{"compound": "a-Si3N4 surface bearing 4.3 NH2 groups and 4.3 NH groups per nm²", "system": "reaction N-H* + Hf(NMe2)4 → N-Hf(NMe2)3* + HNMe2 (Hf(NMe2)4 = tetrakis(dimethylamido)hafnium) at a full inhibitor layer of CF3COOH (bound by CF3COOH + NH2* → C2O2F3* + NH3; 3.4 per nm²), less one molecule per cell,, 1.16 nm² cell, gas at 10 Pa", "method": "transition-state theory on HSE06-D3(BJ)//r²SCAN+rVV10", "remark": "not checked against measurements; its edge-sharing tetrahedra may be unusually reactive; one patch of a glass that a learned potential made; the slab has a lower form; with estimated vibrations", "Arrhenius E_a of the reaction from the adsorbed state at 250 °C [eV]": 0.84, "decadic logarithm of the rate coefficient in s⁻¹ for reaction out of the adsorbed state at 250 °C": 1.3, "log10 k_r (reverse reaction, k_r in s⁻¹) at 250 °C": 12.1, "log10 of the reaction probability per surface collision at 250 °C": -11.5}
{"compound": "reaction (EtCp)* → cyclo[C(CHCH3)CHCHCHCH]* + H* on Al/Ni-terminated NiAl(110)", "method": "r²SCAN+rVV10//rev-vdW-DF2", "remark": "the same calculation in rev-vdW-DF2 missed its lab check", "intrinsic activation energy of the surface step, from the adsorbed reactant [eV]": 0.82}
{"compound": "the reaction Co(EtCp)* + O* → Co(cyclo[C(CHCH3)CHCHCHCH])* + OH* on Co(0001)", "method": "optB88-vdW//rev-vdW-DF2", "remark": "this method puts whole depositions too far uphill", "energy change of the surface reaction, each species adsorbed on its own [eV]": 0.64}
{"compound": "fragmentation of a free SrH molecule into Sr⁺ + H⁻ by inelastic electron scattering", "method": "B2GP-PLYP-D3(BJ)//ωB97X-D3(BJ)", "remark": "not checked against measurements", "0 K thermochemical threshold energy [eV]": 6.73}
{"compound": "bulk AlF3", "space_group": "R-3c", "system": "etch reaction AlF3(s) + NH3(g) → AlF2(NH2)(g) + HF(g)", "method": "rev-vdW-DF2//r²SCAN+rVV10", "remark": "only r2SCAN+rVV10 has a lab check's verdict", "overall reaction energy per removed atom [eV]": 3.66}
{"compound": "Y-doped zinc-blende Al0.75Sc0.25N (12.5% of cations replaced)", "system": "stress-free, one quasi-random Al30Sc12Y6N48 cell", "method": "HSE06 on r²SCAN+rVV10 geometries", "remark": "not checked against measurements", "valence band offset relative to the wurtzite phase (anion-aligned) [eV]": -0.06, "CBM relative to wurtzite CBM (aligned at the anions) [eV]": -0.72}
{"compound": "bare Cu(111)", "system": "ordered monolayer of the thiol C11H24S (R-SH → RS* + ½ H2, R = undecyl), 4.55 molecules per nm², 1 per cell", "method": "rev-vdW-DF2", "remark": "not checked against measurements; without the metal adatoms that real thiolates bind", "average reaction energy per adsorbate (uncoated surface and gas as reference, negative = favourable) [eV]": -1.97, "grafting energy per unit area from the vapour onto the ungrafted surface (negative = favourable) [eV/nm²]": -9.0}
{"compound": "TiSi2 (titanium disilicide)", "space_group": "Fddd", "system": "off-center Ar on Ti's site, with a the shortest axis and c the longest", "method": "RPBE", "remark": "not checked against measurements; a host atom left its site as it relaxed", "E_f − E_f,min for Ar sites, Ti-rich limit bounded by zero native defect formation energy [eV]": 3.78, "E_f − E_f,min for Ar sites, Si-rich limit bounded by zero native defect formation energy [eV]": 0.00, "defect formation energy relative to the lowest-energy Ar site, with chemical potentials halfway between their extremes [eV]": 1.26}
{"compound": "w-aluminium nitride", "system": "Ru_Al defect", "method": "r²SCAN with HSE06 band edges", "remark": "less sure for a partly filled d or f shell; the host's gap may be too narrow", "ε(+2/+1) − E_v [eV]": 1.08, "E_c − ε(+2/+1) [eV]": 4.51, "ε(+1/0) − E_v [eV]": 2.93, "E_c − ε(+1/0) [eV]": 2.66, "ε(0/−1) − E_v [eV]": 3.66, "E_c − ε(0/−1) [eV]": 1.94}
{"compound": "gas-phase reaction B(iPr)3 → B(iPr)2 + iPr", "method": "r²SCAN-D4//PBE0-D3(BJ)", "remark": "not checked against measurements", "bond dissociation enthalpy at 298 K [kJ/mol]": 360.4}
{"compound": "Si0.5Ge0.5(100)-(2×1), with one H on each dimer atom", "system": "etch step (*Ge)2GeF2 + HF(g) → (*Ge)GeF3 + *GeH (HF breaking the Ge-Ge back bond; once the site has reacted with 1 HF), 1.22 nm² cell", "method": "HSE06-D3(BJ)//r²SCAN+rVV10", "remark": "not checked against measurements; one random arrangement of the alloy", "initial-state adsorption energy E_ads (negative values indicate binding) [eV]": -0.40, "reaction energy referenced to the separated reactants [eV]": 0.05}
{"compound": "aqueous cleavage of the Si-O bond of Si(OH)-O at a corner of the cube Si8O12, whose other corners bear H (a cluster model of SiO2) by HF with H3O⁺", "system": "3 further explicit waters, etchant at 1 mol/L, its parts already together, associative path", "method": "LC-ωPBE-D3(BJ)/SMD//B3LYP-D4", "remark": "this method missed its lab check", "G_rel of the reactant complex (RC) at 25 °C, with the infinitely separated reactants set to zero [kJ/mol]": 25.7, "Gibbs energy of activation for TS1 measured from the separated reactants (Si-F formation and H transfer, 25 °C) [kJ/mol]": 86.5, "free energy of intermediate 1 (adduct) at 25 °C with respect to the separated reactants [kJ/mol]": 27.8, "free energy of intermediate 2 (an adduct) with respect to the isolated reactants at 25 °C [kJ/mol]": 48.7, "free energy of the third transition state (Si-O bond breaking with hydrogen transfer) with respect to the isolated reactants at 25 °C [kJ/mol]": 64.5, "ΔG(separated reactants → product complex) at 25 °C [kJ/mol]": 15.8}
{"compound": "thermal ALD cycle MoO2Cl2 / purge / NH3 / purge for Mo on Mo(111)", "system": "doses: 10 Pa for 2 s then 100 Pa for 10 s, with 5 s purges", "method": "a mean-field microkinetic model on optB88-vdW//rev-vdW-DF2 (worse than guessing on published processes)", "remark": "this model missed its lab check; saturation is unsure, as dense layers rebuild the surface; no growth of Mo, with solid MoO2 favoured; that may be false, as this functional puts deposition too far uphill", "net Mo atom uptake per ALD cycle at 300 °C [atoms/nm²]": 0.00, "net Mo atom uptake per ALD cycle at 400 °C [atoms/nm²]": 0.00}
{"compound": "zinc-blende gallium monoarsenide", "space_group": "F-43m", "system": "Mn diffusing interstitially, path: the lowest for long-range travel, charge +2", "method": "DFT-HSE06", "remark": "the same calculation in r2SCAN missed its lab check", "migration volume (positive if pressure raises the barrier) [Å3]": 3.6, "dE_m/dε for in-plane biaxial strain, (001) plane (ε > 0 in tension) [meV/%]": -18, "min. dE_m/dε over orientations (uniaxial stress ∥ [110], tensile ε > 0) [meV/%]": -20, "largest (most positive) strain coefficient of the migration energy among orientations, under uniaxial tension along [110] [meV/%]": 1}
{"compound": "Pca2_1 ZrO2:(Y,Si) with 6.25% Y and 3.12% Si on the cation sublattice and 1.56% charge-compensating V_O on the O sublattice", "system": "stress-free, one quasi-random Zr29Y2SiO63 cell", "method": "DFT-r2SCAN", "average low-frequency dielectric constant at constant strain": 27.1, "long-axis (a) static dielectric constant, strain-clamped": 21.7, "ε_b at fixed strain (static)": 28.0, "static k value along the polar c axis at fixed strain": 31.5}
{"compound": "4-layer stack of BN in Ab Ca Ac Ca stacking", "system": "sites lettered from the bottom, anions in capitals", "method": "HSE06 on r²SCAN+rVV10 geometries", "remark": "not checked against measurements", "layer-projected weight of the conduction band minimum (CBM) on layer 1 from the bottom [%]": 13, "layer-projected weight of the conduction band minimum (CBM) on layer 2 from the bottom [%]": 34, "layer-projected weight of the conduction band minimum (CBM) on layer 3 from the bottom [%]": 40, "layer-projected weight of the conduction band minimum (CBM) on layer 4 from the bottom [%]": 13}